Computed values

formula	space group	case	theory	remark	result
Mg2Co3O8	P-1	(001) surface, ending in Mg over 4 O	r²SCAN+U	-	position of filled surface states above the valence band edge 0.26 eV; isotropic part of the surface stress tensor (positive for tension) -3.0 N/m
ZrMgO3	#161	(11-20) surface, top layer a half-occupied layer of O, then O, a half-occupied layer of O and Mg2Zr2	DFT (r2SCAN)	-	position of filled surface states above the valence band edge 0.58 eV; E_CBM − ESS (lowest unoccupied surface state) 0.21 eV; isotropic part of the surface stress tensor (positive for tension) 3.5 N/m
Al2MgSiN4	#121	(101) surface, top layer a half-occupied layer of Mg, then N	DFT (r2SCAN)	-	position of filled surface states above the valence band edge 1.03 eV; E_CBM − ESS (lowest unoccupied surface state) 0.98 eV; isotropic part of the surface stress tensor (positive for tension) 1.2 N/m
LiInW2O8	C2/c	(130) surface, ending in O (out of LiO) over half a plane of O, half a plane of In2W2O2, O, half a plane of O, O, O, Li (out of LiO) and WO	DFT (r2SCAN)	-	position of filled surface states above the valence band edge 0.23 eV; isotropic part of the surface stress tensor (positive for tension) 0.5 N/m
V3BaO8	#2	(102) surface, top layer a half-occupied layer of O, then O	r²SCAN+U	-	position of filled surface states above the valence band edge 0.49 eV; isotropic part of the surface stress tensor (positive for tension) -0.3 N/m
cubic Ho2O3	-	(111) surface, top layer 3 O, then 3 O and 3 O	DFT (r2SCAN)	4f levels left out	position of filled surface states above the valence band edge 0.56 eV; E_CBM − ESS (lowest unoccupied surface state) 0.43 eV; isotropic part of the surface stress tensor (positive for tension) 0.8 N/m
CaO2	#33	(100) surface, top layer O, then Ca	DFT (r2SCAN)	-	position of filled surface states above the valence band edge 0.71 eV; E_CBM − ESS (lowest unoccupied surface state) 0.43 eV; isotropic part of the surface stress tensor (positive for tension) 0.3 N/m
V2CuAg2BaO8	#2	(010) surface, top layer O, then O, Ag and AgVO	DFT (r2SCAN)	-	position of filled surface states above the valence band edge 0.24 eV; isotropic part of the surface stress tensor (positive for tension) 1.0 N/m
Ca2CrVO7	Cm	(010) surface, ending in Ca over 2 O	r²SCAN+U	-	position of filled surface states above the valence band edge 0.25 eV; isotropic part of the surface stress tensor (positive for tension) 0.2 N/m
TmNaS2	#166	(10-11) surface, top layer a half-occupied layer of Na, then S	DFT (r2SCAN)	4f levels left out	position of filled surface states above the valence band edge 0.12 eV; isotropic part of the surface stress tensor (positive for tension) 0.2 N/m
pseudolyonsite (V2Cu3O8)	-	(111) surface, top layer O (out of 3 O), then Cu, O, 2 O (out of 3 O) and V	DFT (r2SCAN)	-	position of filled surface states above the valence band edge 0.29 eV; E_CBM − ESS (lowest unoccupied surface state) 0.36 eV; isotropic part of the surface stress tensor (positive for tension) -0.5 N/m
downeyite (SeO2)	-	(100) surface, top layer O, then SeO2	r²SCAN+rVV10	-	position of filled surface states above the valence band edge 0.13 eV; isotropic part of the surface stress tensor (positive for tension) -0.2 N/m
Cu2UO10P2	#12	(001) surface, top layer a half-occupied layer of Cu, then O	DFT (r2SCAN)	-	position of filled surface states above the valence band edge 0.18 eV; E_CBM − ESS (lowest unoccupied surface state) 0.29 eV; isotropic part of the surface stress tensor (positive for tension) -1.7 N/m
ZnHfS3O12	#161	(11-20) surface, top layer 4 O, then S and S	DFT (r2SCAN)	-	position of filled surface states above the valence band edge 1.86 eV; isotropic part of the surface stress tensor (positive for tension) 0.7 N/m
FeIn(BO3)2	R-3	(01-12) surface, ending in half a plane of O over half a plane of B2O2, half a plane of O and FeIn	r²SCAN+U	-	position of filled surface states above the valence band edge 0.15 eV; isotropic part of the surface stress tensor (positive for tension) 1.2 N/m
Zn2K2Si8O19	#5	(100) surface, top layer O, then ZnSiO	DFT (r2SCAN)	-	position of filled surface states above the valence band edge 0.43 eV; E_CBM − ESS (lowest unoccupied surface state) 0.78 eV; isotropic part of the surface stress tensor (positive for tension) 0.7 N/m
Ga2SrSb2O7	#155	(10-14) surface, top layer O, then Ga, O and SbO	DFT (r2SCAN)	-	position of filled surface states above the valence band edge 0.49 eV; E_CBM − ESS (lowest unoccupied surface state) 0.32 eV; isotropic part of the surface stress tensor (positive for tension) -0.3 N/m
Al2GeS	#122	(001) surface, top layer a half-occupied layer of Al, then GeS	DFT (r2SCAN)	-	position of filled surface states above the valence band edge 0.27 eV; E_CBM − ESS (lowest unoccupied surface state) 0.31 eV; isotropic part of the surface stress tensor (positive for tension) -0.3 N/m
SrSi2O5	#64	(112) surface, top layer a half-occupied layer of O, then SiO2	DFT (r2SCAN)	-	position of filled surface states above the valence band edge 0.34 eV; E_CBM − ESS (lowest unoccupied surface state) 0.36 eV; isotropic part of the surface stress tensor (positive for tension) 0.9 N/m
reidite (ZrSiO4)	#88	(101) surface, top layer ZrO, then O	DFT (r2SCAN)	-	position of filled surface states above the valence band edge 0.41 eV; E_CBM − ESS (lowest unoccupied surface state) 0.24 eV; isotropic part of the surface stress tensor (positive for tension) 1.1 N/m
AuRhS2	R-3m	(11-20) surface, ending in AuRhS2 over AuRhS2	DFT (r2SCAN)	-	position of filled surface states above the valence band edge 0.25 eV; E_CBM − ESS (lowest unoccupied surface state) 0.30 eV; isotropic part of the surface stress tensor (positive for tension) 0.5 N/m
AgFeSe2O6	#33	(100) surface, top layer O, then O, Se, O and Ag	r²SCAN+U	-	position of filled surface states above the valence band edge 0.57 eV; isotropic part of the surface stress tensor (positive for tension) -0.2 N/m
WCuBa2O6	#139	(112) surface, top layer a half-occupied layer of O, then O and Ba2CuWO2	DFT (r2SCAN)	-	position of filled surface states above the valence band edge 0.43 eV; E_CBM − ESS (lowest unoccupied surface state) 0.46 eV; isotropic part of the surface stress tensor (positive for tension) 0.6 N/m
Ba2MgO3	C2/c	(001) surface, ending in O over Ba	DFT (r2SCAN)	-	position of filled surface states above the valence band edge 0.39 eV; E_CBM − ESS (lowest unoccupied surface state) 0.48 eV; isotropic part of the surface stress tensor (positive for tension) 0.6 N/m
B-Ta2O5	#15	(20-1) surface, top layer O, then O (out of 3 O), Ta, O, 2 O (out of 3 O) and Ta	DFT (r2SCAN)	-	position of filled surface states above the valence band edge 0.27 eV; isotropic part of the surface stress tensor (positive for tension) -2.3 N/m
K-phase YSiO2N	#15	(110) surface, top layer N, then Si	DFT (r2SCAN)	-	position of filled surface states above the valence band edge 0.70 eV; E_CBM − ESS (lowest unoccupied surface state) 0.67 eV; isotropic part of the surface stress tensor (positive for tension) 0.4 N/m
GeO2	#33	(010) surface, top layer O, then Ge, O and O	DFT (r2SCAN)	-	position of filled surface states above the valence band edge 1.62 eV; isotropic part of the surface stress tensor (positive for tension) 0.1 N/m
Na2Si2O5	#14	(10-2) surface, top layer O, then O and Si	DFT (r2SCAN)	-	position of filled surface states above the valence band edge 0.54 eV; E_CBM − ESS (lowest unoccupied surface state) 0.25 eV; isotropic part of the surface stress tensor (positive for tension) 0.2 N/m
Hf3Ba4O10	#139	(105) surface, top layer a half-occupied layer of Ba2O, then O	DFT (r2SCAN)	-	position of filled surface states above the valence band edge 0.54 eV; E_CBM − ESS (lowest unoccupied surface state) 1.26 eV; isotropic part of the surface stress tensor (positive for tension) 0.7 N/m
double perovskite FeCa2SbO6	-	(10-1) surface, top layer 2 O, then O	r²SCAN+U	-	position of filled surface states above the valence band edge 0.28 eV; E_CBM − ESS (lowest unoccupied surface state) 0.14 eV; isotropic part of the surface stress tensor (positive for tension) 2.2 N/m
InSbP4O14	#33	(100) surface, top layer O, then O, a half-occupied layer of O and O	DFT (r2SCAN)	-	position of filled surface states above the valence band edge 1.96 eV; E_CBM − ESS (lowest unoccupied surface state) 0.97 eV; isotropic part of the surface stress tensor (positive for tension) 1.3 N/m
AlNaH4	#88	(101) surface, top layer H, then H, Al and H	DFT (r2SCAN)	-	position of filled surface states above the valence band edge 0.19 eV; isotropic part of the surface stress tensor (positive for tension) 0.4 N/m